Simulation summary

crystal & space group & system & functional & remark & result \\
\hline
NO adlayer on the Si-terminated NbSi₂ (101̄2) facet & - & supercell area of 1.53 nm² & RPBE//rev-vdW-DF2 & not checked against measurements; the surface itself rearranges & mean energy of adsorption per adsorbed species at 3.9 nm⁻² (more negative = stronger binding, zero = unbound) -1.70 eV; mean energy of adsorption per adsorbed species at 5.2 nm⁻² (more negative = stronger binding, zero = unbound) -1.66 eV \\
4H-SiC & P63mc & Be on C's site, on the quasi-cubic site of C, net spin 1 μB at charge -1 and 0 μB at charge -2 & DD-r2SCAN & the same atoms are lower as another defect; such barriers missed their lab check, and real ones can be far lower & height of the crossing point above the initial-state minimum in the configuration coordinate diagram, electron capture at q = -1 0.32 eV; ΔEb for e⁻ capture (Marcus), initial charge state -1 0.26 eV; Marcus hole-capture barrier, q = -2 2.35 eV \\
amorphous In₂O₃ (a-In₂O₃) & - & O atom (bonded to 3 In; 3.52 Å from the defect) at an O vacancy (charge 0; the missing O was bonded to 4 In; nearest metals In at 1.6 Å, In at 1.8 Å, In at 2.4 Å, In at 2.5 Å and In at 3.7 Å) & LAK on r2SCAN geometries & such values missed their lab check; a learned potential made the glass & ¹⁷O NMR quadrupolar coupling parameter C_Q 3.95 MHz \\
acetic acid adsorbed on Si0.5Ge0.5(100), with OH on each dimer's Si and H on its Ge, on alternate sides of the row & - & coverage 0.82 per nm², reacted: 1 of its O on 1 Si, 1 of its C on 1 Ge, inserted into a surface bond, and in the surface 1 Ge-Si bond opened & ωB97M-V//r2SCAN+rVV10 & not checked against measurements; one random arrangement of the alloy; other products may be lower & reactive adsorption energy from the gas (negative if exothermic) -1.22 eV \\
H-covered Ir(100) at a coverage of 3.4 H atoms/nm², starting from the clean surface & - & 1.18 nm² supercell & rev-vdW-DF2//r2SCAN+rVV10 & r2SCAN+rVV10 missed its lab check on level shifts & WF 5.74 eV; change in work function from the unmodified surface -0.06 eV \\
Si(111):H (1 H on each outermost Si) & - & recoil ejection of Si from the surface, kick along the outward normal to the Si atom, which has 4 Si-Si bonds to the surface and lies 2.26 Å below the highest atom, 1.15 nm² cell at 0 K, one trajectory after a recoil of 13.28 eV & r2SCAN molecular dynamics & - & normal component of the Si kinetic energy after 5.74 fs 12.02 eV; normal component of the Si kinetic energy after 11.88 fs 10.29 eV; normal component of the Si kinetic energy after 17.35 fs 9.23 eV; normal component of the Si kinetic energy after 24.35 fs 7.81 eV; normal component of the Si kinetic energy after 30.72 fs 6.54 eV; normal component of the Si kinetic energy after 39.22 fs 4.93 eV \\
bare (001) face of TiSi₂ in the C54 structure (Strukturbericht notation) & - & reaction Hf(NMe2)4 → C8H23HfN4* + H* (by C-H scission; Hf(NMe2)4 = tetrakis(dimethylamido)hafnium), surface cell area 1.57 nm² & RPBE//r2SCAN+rVV10 & not checked against measurements; the slab has a lower form & reaction energy to the adsorbed products, relative to the separated reactants 0.53 eV \\
wurtzite gallium nitride & - & Ga-site Ni (NiGa), charge 0, spin 3/2, about C3v symmetry, nucleus: Ga with 4 N at 1.94 to 1.96 Å, 3.17 Å from the atom with the most spin, mean of 3 alike, the higher in isotropic coupling's size of 2 such & HSE06 & the isotropic part lacks core polarization & principal value of A(⁶⁹Ga) closest to zero -1.97 MHz; ⁶⁹Ga principal hyperfine coupling constant (second largest in magnitude) -4.45 MHz; largest-magnitude principal value of the ⁶⁹Ga hyperfine tensor -5.52 MHz \\
W-doped Σ13 (314̄0)[0001] symmetric tilt grain boundary in hcp Ru & - & one impurity atom per 0.83 nm² & r2SCAN & not checked against measurements; the host has moments that may be an artifact & segregation energy to the free surface, referenced to a substitutional solute in bulk Ru, without solute migration to another surface site after cleavage (negative favours segregation) 0.20 eV \\
reaction of the HF₂⁻ anion with SiH₃–SnH₃ (model compound for SiGeSn) that cleaves the Si–Sn linkage in water & - & with 3 extra explicit water molecules and 1 M etchant, via an associative route & r2SCAN-D4/SMD//B3LYP-D4 & this method missed its lab check; no saddle was found, so a constrained structure stands in for it & relative free energy of TS2 at 25 °C (Si-Sn cleavage, separated reactants taken as zero) 45.0 kJ mol⁻¹ \\
strontium-doped HfO₂, monoclinic P21/c polymorph, 6.25% cation-site substitution, 3.12% of O sites vacant as compensation & - & zero stress, one Hf₃₀Sr₂O₆₂ special quasirandom structure (SQS) & HSE06 & not checked against measurements & average high-frequency dielectric constant ε∞ 4.16 \\
(0001) slab in vacuum with 6 cation layers cleaved from bulk wurtzite AlN (space group P6_3mc) & - & 2×2 surface unit cell, area 33 Å², 3 Cl⁻ added to the positively charged face and an equal number of H⁺ to the negatively charged face & r2SCAN+rVV10 & the same calculation in HSE06 missed its lab check; sensitive to the arrangement of H; the k-mesh can miss a band edge & ionization energy from the bulk VBM at the positive polar surface 8.70 eV; bulk-referenced IP on the negative side of the polarization 4.27 eV \\
hydrogenated amorphous silicon carbide (SiC:H) with 42% H (modelled as Si40C44H60) & - & reaction Si-C + H2O → Si-OH + H-C of one molecule with one Si-C bond, at one 1.9 Å bond picked as typical, with the attacked Si bonded to 4 C, and the leaving C to 2 H and 2 Si at angles of 106°, 108° and 109° to the bond & r2SCAN on r2SCAN+rVV10 geometries & not checked against measurements; the glass is a bond-switching model & insertion energy of the intact molecule from the gas phase to a site beside the bond in the empty glass -0.07 eV \\
gaseous Zr(NEtMe)2 & - & name: bis(ethylmethylamido)zirconium & binary-encounter-Bethe (BEB) theory on Hartree-Fock orbitals with an ωB97M-V threshold & not checked against measurements; Hartree-Fock's electronic state may differ from DFT's; a ground state's spin is unsure; spin-contaminated & Maxwellian-averaged ionization rate coefficient at an electron temperature of 2 eV 2.9e-15 m³/s; Maxwellian-averaged ionization rate coefficient at an electron temperature of 3 eV 1.2e-14 m³/s; Maxwellian-averaged ionization rate coefficient at an electron temperature of 5 eV 5.1e-14 m³/s; Maxwellian-averaged ionization rate coefficient at an electron temperature of 10 eV 2.1e-13 m³/s \\
gaseous TiCl4(NMe3) & - & name: tetrachloro(trimethylamine)titanium & binary-encounter-Bethe (BEB) theory on Hartree-Fock orbitals with an ωB97M-V threshold & not checked against measurements; Hartree-Fock's electronic state may differ from DFT's & total electron ionization cross section at 100 eV 24.4 Å²; total electron ionization cross section at 200 eV 19.3 Å²; total electron ionization cross section at 500 eV 11.3 Å²; total electron ionization cross section at 1000 eV 6.84 Å² \\
hydroxylated α-Al₂O₃(0001) with a bridging OH density of 15.3 nm⁻² & - & band of the bend of OH bonded to two Al and Hf (the lower in wavenumber of 2 such; 2 modes per cell) at the reacting site after the step O-HfCl3* + H2O → O-HfCl2(OH)* + HCl (earlier: HfCl4 binds at O-H and loses Cl as HCl), 1.4 nm² surface cell & PBEsol & such values missed their lab check in r2SCAN+rVV10; the product may have lower forms; less sure, as it couples to atoms that were held & intensity-weighted band center in the harmonic approximation 811 1/cm \\
Al₂O₃ film on the Al₀.₂₅Ga₀.₇₅N(0001) substrate & - & Ga atom (bonded to 2 N at 1.84 to 1.85 Å and 1 O at 1.92 Å; 1.9 Å from the defect's centre; 1.5 Å into the Al0.25Ga0.75N from the interface at the Ga face (0001) of Al0.25Ga0.75N) at an N vacancy (charge +3; 1.5 Å into the Al0.25Ga0.75N from the interface at the Ga face (0001) of Al0.25Ga0.75N) in a stack & PBEsol ΔSCF on HSE06 geometries & atoms' shifts narrowly missed their lab check; one small model of the interface; the glass has partly ordered; includes a wider rearrangement of the stack; atoms move off their sites & screening contribution to the Ga 2p core-level shift, referenced to the average inside the Al₀.₂₅Ga₀.₇₅N without the defect 0.06 eV \\
Ge (germanium) & No. 227 & under [100] uniaxial tensile stress & PBEsol & not checked against measurements & engineering tensile strain at peak stress 23.7 % \\
low-density non-crystalline InGaZnO₄ (mass density 4.75 g/cm³) & - & O atom (neighbours Zn at 1.87 Å (which has 4 O), Zn at 1.99 Å (4 O), Zn at 2.06 Å (5 O), In at 2.24 Å (5 O)), pristine, quenched model 3, 1 eV broadening, energies calibrated against the measured ZnO peak & r2SCAN with a full core hole & such values missed their lab check; a learned potential made the glass & rising-edge energy at 0.25 Mb in the O K-edge absorption spectrum 531.55 eV; centroid energy of the O K-edge absorption spectrum between 528 and 548 eV 538.77 eV; energy position of peak 1 of 3 in the O K-edge X-ray absorption near-edge structure 533.9 eV; energy of the 2nd of 3 maxima in the oxygen K-edge X-ray absorption spectrum 538.0 eV; oxygen K-edge NEXAFS peak position (3rd peak out of 3) 542.5 eV \\
Al₃Nb (niobium trialuminide) & No. 139 & Nb-site Co (CoNb), tetragonal D0_22-ordered, space group I4/mmm (No. 139) & r2SCAN & not checked against measurements & formation energy above that of the most favorable Co site, at the Al-rich extreme where the formation energy of a native defect falls to zero 0.00 eV; formation energy above that of the most favorable Co site, at the Nb-rich extreme where the formation energy of a native defect falls to zero 2.28 eV; ΔEf relative to the most stable Co site (midpoint chemical potentials) 0.09 eV \\
wurtzite InN & P63mc & Ru on In's site & DD-RSH-CAM & an unsure finite-size correction; less sure for a partly filled d or f shell; this method missed its lab check & ε(3+/2+) − Ev 0.45 eV; Ec − ε(3+/2+) 0.23 eV \\
reaction of the OH⁻ anion with SiH(GeH₃)F–GeH₃ (model compound for SiGe) that cleaves the Si–Ge linkage in water & - & 3 added explicit waters, c(etchant) = 1 mol/L, associative path instead of the lowest path located & ωB97M-V/SMD//B3LYP-D4 & this method missed its lab check; rough, as a constrained structure stands in for a saddle; ωB97M-V's barriers for Ge and SiGe are far above those from measured etch rates & Gibbs free energy barrier at 25 °C (largest rise from the reactants or any preceding minimum) 42.7 kJ mol⁻¹ \\
clean Co(0001) surface & - & C atom (in C4H10Al; bonded to 2 H, C and Al; C-C 1.53 Å, C-Al 1.98 Å) of reacted AlEt3 (split into C4H10Al (on Co) and C2H5 (on Co)), adsorbate coverage of 1.19 per nm² & r2SCAN ΔSCF on r2SCAN+rVV10 geometries & not checked against measurements; other products may be lower & initial-state part of the C 1s shift (relative to C bonded to 2 H, C and Al in gaseous AlEt3, after adding the adsorbate-free surface's work function) 1.10 eV \\
F substituting for one Ru atom at a depth of 4.2 Å in Ru/Si-terminated RuSi(110) (CsCl structure) & - & F displaced from the lattice site after relaxation & rev-vdW-DF2 & - & height h of F above the top atoms of the bare surface -3.47 Å; off-centre displacement of the fluorine atom 0.86 Å; distance from the fluorine atom to its nearest silicon neighbor 1.83 Å; AIM atomic charge q_F -0.90 e; maximum atomic displacement d_max in the host 0.24 Å \\
bare TiN(100) & - & reaction Ru(EtCp)2 → C14H17Ru* + H* (by C-H scission, on the surface's metal atoms; Ru(EtCp)2 = bis(ethylcyclopentadienyl)ruthenium) at a full inhibitor layer of butylamine (bound by BuNH2 → C4H10N* + ½ H2; 5.6 per nm²), 1.78 nm² cell, gas at 10 Pa & transition-state theory on r2SCAN+rVV10 & not checked against measurements; a higher saddle may lie on the way; from a constrained structure, not a true saddle; other bonds change too; with estimated vibrations & log10(k_rev/s⁻¹) at 250 °C 9.3; decadic logarithm of the reaction probability per incident molecule at 250 °C -26.4 \\
the aqueous oxidation of the Ge-H bond of Ge(SiH3)2(OH)-H (a cluster model of SiGe) by HO2⁻ & - & 3 further explicit waters, etchant at 1 mol/L, multistep oxidation & ωB97M-V/SMD//B3LYP-D4 & this method missed its lab check; no saddle was found, so a constrained structure stands in for it & first transition-state free energy referenced to the reactants at infinite separation (germanium–oxygen bond formation, 25 °C) 26.6 kJ mol⁻¹ \\
layer of (100)-oriented o-Hf₀.₅Zr₀.₅O₂ with an amorphous SiO₂ underlayer & - & O atom (bonded to 1 Si at 1.62 Å and 1 Zr at 2.06 Å with an angle of 120°; 2.5 Å from the defect's centre; 0.5 Å into the amorphous SiO2 from the interface) at an O vacancy (charge 0; 1.8 Å into the orthorhombic Hf0.5Zr0.5O2 from the interface) in a stack & HSE06 ΔSCF & atoms' shifts narrowly missed their lab check; one small model of the interface; the alloy is an ordered stand-in; includes this model's interface dipole & core-level O 1s binding-energy shift (relative to the mean line inside the orthorhombic Hf0.5Zr0.5O2 without the defect) -0.57 eV \\
ZB indium arsenide & - & In-site Sb (SbIn), +2 charge state, 1 × 10²⁰ defects per cm³, excluding phonon scattering by free carriers & r2SCAN + T-matrix and Boltzmann transport & this method missed its lab check on dopants that give free carriers; the defect's scattering is probably a little low; the host's gap nearly or wholly closes in this functional & lattice thermal conductivity at 300 K with a boundary scattering length of 20 nm 2.86 W/m·K; lattice thermal conductivity at 300 K with a boundary scattering length of 100 nm 6.15 W/m·K; lattice thermal conductivity at 300 K with a boundary scattering length of 1000 nm 12.7 W/m·K \\
TiC (amorphous) & - & quenched from the melt & PBEsol & some light atoms bonded to each other; not fully relaxed; a learned potential made the glass & typical nearest C–C distance 1.46 Å; typical d(C–nearest Ti) 2.06 Å; typical nearest Ti–Ti distance 2.76 Å \\
(001) silicon with HfO₂ over an interlayer of SiO₂ & - & Si atom (bonded to 3 O at 1.63 to 1.66 Å and 1 Si at 2.39 Å; 1.3 Å from the defect's centre; 2.5 Å into the amorphous SiO2 from the Si/SiO2 interface at the channel's lower face) at an O vacancy (charge 0; 2.2 Å into the amorphous SiO2 from the Si/SiO2 interface at the channel's lower face) in a stack & HSE06 ΔSCF & atoms' shifts narrowly missed their lab check; one small model of the interface; the frozen core made Si's shifts 12% too large in test molecules; includes this model's interface dipole & BE(Si 2p) − mean BE(Si 2p inside defect-free Si) 2.13 eV \\
ZnO:Ti (P6₃mc) with [Ti] = 8.8×10²⁰ cm⁻³ (2.08% of Zn sites) & - & regularly spaced neutral dopants, constrained to the pristine r2SCAN cell, no SO coupling & LAK on r2SCAN geometries & the same calculation in HSE06 missed its lab check & calculated band-gap change ΔEg for jellium electron doping of the pure host to the same carrier concentration -0.015 eV; absorption-edge blueshift for the pristine host with as many added electrons and a uniform compensating background 1.605 eV; m*e,opt of the undoped host at matched carrier density with jellium compensation 0.519 m₀; unscreened ωp of the jellium-compensated pristine host at equal electron concentration 2.16 eV \\
bilayer of WSSe (S-W-Se from the bottom) on MoSSe (Se-Mo-S from the bottom) in AbA CaC stacking & - & bottom-up stacking notation, uppercase anions, strained into a commensurate 1×1 cell & rev-vdW-DF2 & not checked against measurements & Ev vs. top-surface vacuum level -4.746 eV; E_CBM − E_vac (top side) -3.772 eV \\